NiSi2 (space group Fm-3m), +3% uniaxial strain along [001], other dimensions held by PET-MAD-S 1.6 (machine-learned potential) (remark: without LO-TO splitting) -> highest zone-center phonon frequency 323 cm⁻¹
trigonal ordered ZnS0.5Se0.5 (space group P3m1), +3% (11-20) biaxial strain by PBEsol -> volume 22 Å³ per atom
monoclinic Al1 As2 Ga2 P1 (space group C2) by r2SCAN -> theoretical smallest direct gap 1.751 eV
orthorhombic Mo3 Re1 S8 (space group Imm2), at a pressure of 3 GPa by revTPSS -> density of states within about 0.4 eV of the Fermi level 0.238 states/eV per atom